Calculated properties

corundum (Al2O3), P_O center, uncharged, 1 unpaired spin per defect, 1×10^20 defects per cm³, mean over directions
functional: r2SCAN + T-matrix and Boltzmann transport
remark: this method missed its lab check; leaves out scattering by the defect's spin or reorientation
300 K lattice thermal conductivity with phonon MFPs boundary-limited to 20 nm: 10.6 W/m-K
300 K lattice thermal conductivity with phonon MFPs boundary-limited to 100 nm: 16.5 W/m-K
300 K lattice thermal conductivity with phonon MFPs boundary-limited to 1000 nm: 24.3 W/m-K

dissociative attachment of a free electron to an isolated SbI molecule producing Sb and I⁻
functional: PBE0-D3(BJ)//ωB97X-D3(BJ)
remark: not checked against measurements
thermochemical reaction threshold ΔE(0 K): -0.78 eV

Si(100)-(2×1), with one H on each dimer atom, etch step (*Si)2(*SiH)GeF + HF(g) → (*Si)2GeF2 + *SiH2 (HF breaking the Ge-Si dimer bond; Ge in place of the reacting Si atom), 1.18 nm² cell
functional: ωB97M-V//r2SCAN+rVV10
remark: not checked against measurements
ΔE_ads before reaction (negative if bound): -0.46 eV
energy of the product relative to the separated reactants: -0.75 eV

NO adsorbed on Ir(111), A = 1.03 nm²
functional: RPBE//rev-vdW-DF2
adsorption energy per adsorbate averaged over the adlayer, 15.5 per square nanometre, negative if bound: -0.84 eV

SiH* → H* + Si* on O-precovered Ru(0001) (11.8 O/nm²), A = 1.02 nm²
functional: rev-vdW-DF2
remark: not checked against measurements
ΔrE for separately adsorbed species: 0.39 eV

OAc⁻ formation from Cu(OAc)2 by gas-phase DEA with loss of neutral Cu(OAc)
functional: B2GP-PLYP-D3(BJ)//ωB97X-D3(BJ)
remark: not checked against measurements
thermochemical reaction threshold ΔE(0 K): -0.14 eV

[Ru(C4H4O6)(H2O)4]⁺ cation in water, octahedral, doublet, ligand bound by 1 alcohol O and 1 carboxyl O, protonated at alcohol O and carboxyl O; ligand, in any protonation state: L-tartrate
functional: B3LYP-D4/C-PCM with no outer waters
largest harmonic wavenumber: 3804 cm-1

metathesis reaction ZnCl2 + SiH2Cl2 → ZnHCl + SiHCl3 in the gas phase
functional: transition-state theory with Eckart tunneling on r2SCAN-D4//ωB97X-D3(BJ)
remark: not checked against measurements
log10 rate constant (cm3 molecule-1 s-1, 100 °C, high-P limit): -24.5
log10 rate constant (cm3 molecule-1 s-1, 200 °C, high-P limit): -22.2
log10 rate constant (cm3 molecule-1 s-1, 300 °C, high-P limit): -20.8
log10 rate constant (cm3 molecule-1 s-1, 400 °C, high-P limit): -19.7